Compound  Space group  System  Functional  Remark  Result
Mg1 Se7 Y4  Cm  +2% uniaxial deformation along [010]  r2SCAN  doubtful: the cells may differ in a second way, such as a distortion that only some of them made, so their differences needn't come from the stated change  E(ε) − E(0) 3.948 meV atom⁻¹; axial stress under uniaxial loading (tensile positive) 2.263 GPa
Pb3SrTa2O9  P63/m  -  PBEsol  -  formation energy from the elements -2.23 eV per atom
C3 Ge5  Cm  under biaxial strain of +2% in the (001) plane, other dimensions fixed  optB88-vdW  -  electronic density of states near the Fermi level (within about 0.2 eV) 0.102 states/eV per atom
tetragonal YC2  I4/mmm  -1% biaxial strain in the (001) plane  PBEsol  -  min. optical phonon freq. at Γ (imag. as negative) 357.5 1/cm
Al2 Cu4 Hf1 Sr1  P6̄m2  -  rVV10  -  volume per atom 18.2 Å^3/atom
TiAl5Mo3Ni3  Cmm2  -  SG4  -  volume per atom 13.5 Å^3/atom
calcium titanate-type magnesium aluminum oxide  -  +0.5% uniaxial deformation along [001]  r2SCANh  -  calculated direct band gap 7.048 eV
Al1 Bi1 O2  C2/m  -  PBEsol  -  lattice constant a 5.324 angstrom; lattice constant b 3.074 angstrom; lattice constant c 6.891 angstrom; crystallographic density Dx 8.164 g/cm^3; mean NN distance 2.102 angstrom; average distance from Bi to its 2 nearest neighbors 2.408 angstrom